[r²SCAN+rVV10] MgAl2O4 in the amorphous state, reaction Mg-O + H2O → Mg-OH + H-O of one molecule with one Mg-O bond, at one 2.2 Å bond picked as typical, with the attacked Mg bonded to 5 O, and the leaving O to 2 Al and 2 Mg at angles of 90°, 95° and 106° to the bond, in the product (remark: a learned potential made the glass; other bonds change too): d(Mg–O) between the attacked and leaving atoms = 3.21 Å, distance from the molecule-derived O to the attacked Mg site = 2.13 Å, distance between the O of the molecule and the transferred H = 3.70 Å, d(O_leaving–H_transferred) = 0.98 Å
[r²SCAN+rVV10] MgSiO3 in the amorphous state, reaction Mg-O + HF → Mg-F + H-O of one molecule with one Mg-O bond, at one 3.05 Å bond picked as typical, with the attacked Mg bonded to 5 O, and the leaving O to 2 Si at angles of 77° and 149° to the bond, in the product (remark: a learned potential made the glass; other bonds change too; the attacked bond doesn't fully break): d(Mg–O) between the attacked and leaving atoms = 2.88 Å, distance from the molecule-derived F to the attacked Mg site = 1.96 Å, distance between the F of the molecule and the transferred H = 3.17 Å, d(O_leaving–H_transferred) = 1.00 Å